Calculated properties

Formula, System, Method, Remark, Result
O migration along the Σ5 (210)[001] symmetric tilt grain boundary in fcc Rh, -, DFT-PBEsol, the same calculation in r2SCAN missed its lab check, migration barrier of the interstitial O (along [001]) 0.89 eV; migration barrier of the interstitial O (along [1-20]) 1.14 eV
O diffusion along the coincidence interface of Mo(110) with Ti-terminated TiN(111), "matched at 14:13 surface cells, rotated by 0.8°, TiN strained by 0.2% and -2.7%", DFT-PBEsol, the same calculation in r2SCAN missed its lab check; an idealized interface, migration barrier of the interstitial O (along [-111]) 1.69 eV; migration barrier of the interstitial O (along [1-12]) 1.69 eV
O migration along the Σ5 (310)[001] symmetric tilt grain boundary in fcc Cu, -, DFT-PBEsol, the same calculation in r2SCAN missed its lab check, migration barrier of the interstitial O (along [001]) 0.32 eV; migration barrier of the interstitial O (along [1-30]) 0.71 eV
O diffusion along the coincidence interface of Mo(110) with Ta-terminated WC-type TaN(0001), "matched at 15:14 surface cells, rotated by 0.4°, TaN strained by 1.4% and -0.7%", DFT-PBEsol, the same calculation in r2SCAN missed its lab check; an idealized interface, migration barrier of the interstitial O (along [-111]) 1.99 eV; migration barrier of the interstitial O (along [1-12]) 1.74 eV
O diffusion along the coincidence interface of Cu(111) with bcc Ta(110), "matched at 14:10 surface cells, rotated by 10.2°, Ta strained by 3.1% and -2.7%", DFT-r2SCAN, this method missed its lab check; an idealized interface, migration barrier of the interstitial O (along [-101]) 1.80 eV; migration barrier of the interstitial O (along [1-21]) 1.80 eV
O diffusion along the (10-12)[1-210] symmetric tilt grain boundary in hcp Ru, -, DFT-PBEsol, the same calculation in r2SCAN missed its lab check, migration barrier of the interstitial O (along [1-210]) 0.83 eV; migration barrier of the interstitial O (along [10-1-1]) 2.40 eV
O diffusion along the Σ3 (110) twist grain boundary in bcc Mo, -, DFT-r2SCAN, this method missed its lab check, migration barrier of the interstitial O (along [1-12]) 0.97 eV; migration barrier of the interstitial O (along [1-1-1]) 1.05 eV
O diffusion along the Σ3 (112)[1-10] symmetric tilt grain boundary in fcc Al, -, DFT-r2SCAN, this method missed its lab check, migration barrier of the interstitial O (along [1-10]) 0.54 eV; migration barrier of the interstitial O (along [11-1]) 1.12 eV